Computed values

Calculations on InMgSrZn (R3m) with PBEsol yield a directionally averaged resistivity–mean free path product of 17.64 10⁻¹⁶ Ω m², a (ρλ)_ab of 15.84 10⁻¹⁶ Ω m², a ρλ along the c-axis of 22.84 10⁻¹⁶ Ω m², an isotropic Poisson ratio (VRH) of 0.266, a longitudinal wave speed cL in a polycrystal of 3.677 km/s and a polycrystalline transverse sound velocity of 2.078 km/s.